When Y3Cu2Au (space group No. 123) is calculated with r²SCAN, the shear modulus is 36.0 GPa, the Young's modulus is 94.0 GPa, the Poisson ratio is 0.31, the density is 7.58 g/cm³, the hydrostatic bulk modulus is 80.7 GPa and the universal anisotropy index is 0.01.